According to ωB97M-V/SMD//B3LYP-D4, water-solvated Ge(OH)3-Cl (reactant state, dash marks the bond to be attacked) has a Wiberg index of the scissile Ge–Cl bond to the leaving group of 0.84, an IAO atomic charge at the Ge centre of 1.64 e, an IAO partial charge of the leaving chlorine atom of -0.35 e, an E_HOMO of -11.541 eV and a LUMO level (possibly a diffuse orbital) of 0.350 eV.

According to ωB97M-V/SMD//B3LYP-D4, the second transition state in the aqueous cleavage of the Ge-Cl bond of Ge(OH)3-Cl by F⁻ (3 further explicit waters, etchant at 1 mol/L, associative path; at this point: Ge-Cl breaks) has a Wiberg index of the scissile Ge–Cl bond to the leaving group of 0.20, an IAO atomic charge at the Ge centre of 1.76 e and an IAO partial charge of the leaving chlorine atom of -0.73 e.

According to ωB97M-V/SMD//B3LYP-D4, the first intermediate in the aqueous cleavage of the Ge-Cl bond of Ge(OH)3-Cl by HF (3 further explicit waters, etchant at 1 mol/L, associative path; at this point: adduct) has a Wiberg index of the scissile Ge–Cl bond to the leaving group of 0.57, an IAO atomic charge at the Ge centre of 1.66 e, an IAO partial charge of the leaving chlorine atom of -0.54 e and a Ge-F Wiberg bond order (new bond) of 0.48.

At the ωB97M-V/SMD//B3LYP-D4 level, the first intermediate in the aqueous cleavage of the Ge-Cl bond of Ge(OH)3-Cl by acid hydrolysis with H3O⁺ (3 further explicit waters, etchant at 1 mol/L, associative path; at this point: adduct) shows a Wiberg index of the scissile Ge–Cl bond to the leaving group of 0.70, an IAO atomic charge at the Ge centre of 1.61 e and an IAO partial charge of the leaving chlorine atom of -0.45 e.